Calculated properties

HSE06 predicts that the (010) surface of Hg2ZnTe3 (No. 9) (terminated by HgTe over HgTe, from the bulk band edges) has a valence band maximum below the vacuum level of 5.35 eV.
r²SCAN+U predicts that the (0001) surface of Al4V2O9 (No. 165) (terminated by Al over 3 O and Al, from the bulk band edges) has a valence band maximum below the vacuum level of 4.73 eV.
HSE06 gives the (10-1) surface of monoclinic double perovskite Sr2YNbO6 (terminated by O over O and O, from the bulk band edges) a valence band maximum below the vacuum level of 6.85 eV.
HSE06 gives the (010) surface of BaZnCl4 (No. 60) (terminated by 2 Cl over Ba, from the bulk band edges) a valence band maximum below the vacuum level of 8.27 eV.
HSE06 predicts that the (11-20) surface of GdScO3 (No. 194) (terminated by GdScO3 over GdScO3, from the bulk band edges) has a valence band maximum below the vacuum level of 5.81 eV.
HSE06 gives the (110) surface of Ga2SnTe (No. 122) (terminated by a half-occupied layer of Ga2SnTe over Ga2SnTe and Ga2SnTe, from the bulk band edges) a valence band maximum below the vacuum level of 4.77 eV.
r2SCAN gives the (100) surface of Rb3AuPb4 (No. 59) (terminated by Pb over Rb3AuPb2, from the bulk band edges) a valence band maximum below the vacuum level of 3.29 eV.
r2SCAN predicts that the (11-23) surface of Li7NbO6 (R3) (ending in Li over 2 Li, from the bulk band edges) has a valence band maximum below the vacuum level of 5.05 eV.